Calculated properties

zinc-blende CdS by derived from ABINIT (r²SCAN) and from the RPA on formation and cohesion (on r²SCAN's orbitals) → RPA formation energy minus that of the density functional 0.03 eV atom⁻¹
rhombohedral Sr₂FePdO₆ in R3̄, No. 148 by derived from our DFT code (r²SCAN) and from the RPA on formation and cohesion (on r²SCAN's orbitals) → RPA formation energy minus that of the density functional 0.066 eV atom⁻¹
tetragonal Co₃Ga₂ in P4/mmm, No. 123 by derived from our DFT code (r²SCAN) and from the RPA on formation and cohesion (on r²SCAN's orbitals) → RPA formation energy minus that of the density functional -0.038 eV atom⁻¹
orthorhombic Sr₄Pd₃P in Pmm2, No. 25 by derived from our DFT code (r²SCAN) and from the RPA on formation and cohesion (on r²SCAN's orbitals) → RPA formation energy minus that of the density functional 0.021 eV atom⁻¹
monoclinic InAl₂P₃ in Cc, No. 9 by derived from VASP (r²SCAN) and from the RPA on formation and cohesion (on r²SCAN's orbitals) → RPA formation energy minus that of the density functional -0.022 eV atom⁻¹
CaRu2GeN in Cmcm by derived from VASP (r²SCAN) and from the RPA on formation and cohesion (on r²SCAN's orbitals) → RPA formation energy minus that of the density functional 0.15 eV atom⁻¹
orthorhombic Sc₃GeSe₂ in Immm, No. 71 by derived from our DFT code (r²SCAN) and from the RPA on formation and cohesion (on r²SCAN's orbitals) → RPA formation energy minus that of the density functional 0.063 eV atom⁻¹
tetragonal Cu₃GaS₄ in I4̄2m, No. 121 by derived from VASP (r²SCAN) and from the RPA on formation and cohesion (on r²SCAN's orbitals) → RPA formation energy minus that of the density functional 0.056 eV atom⁻¹
Pd3S8 in R-3 by derived from our DFT code (r²SCAN) and from the RPA on formation and cohesion (on r²SCAN's orbitals) → RPA formation energy minus that of the density functional 0.055 eV atom⁻¹
cubic TiC by derived from VASP (r²SCAN) and from the RPA on formation and cohesion (on r²SCAN's orbitals) → RPA formation energy minus that of the density functional 0.071 eV atom⁻¹
orthorhombic SrHfO₃ in Pnma, No. 62 by derived from our DFT code (r²SCAN) and from the RPA on formation and cohesion (on r²SCAN's orbitals) → RPA formation energy minus that of the density functional -0.008 eV atom⁻¹
tetragonal SrNi₂Ge₂ in I4/mmm, No. 139 by derived from VASP (r²SCAN) and from the RPA on formation and cohesion (on r²SCAN's orbitals) → RPA formation energy minus that of the density functional 0.044 eV atom⁻¹